According to r²SCAN, tetragonal TaMo2Cr in P4mm has a 5d orbital population per Ta atom (occupied states) of 3.9, a barycentre of the filled part of the Ta 5d band referenced to the Fermi energy of -2.43 eV, a 4d orbital population per Mo atom (occupied states) of 5.2, a barycentre of the filled part of the Mo 4d band referenced to the Fermi energy of -2.62 eV, a 3d orbital population per Cr atom (occupied states) of 5.1 and a barycentre of the filled part of the Cr 3d band referenced to the Fermi energy of -1.86 eV.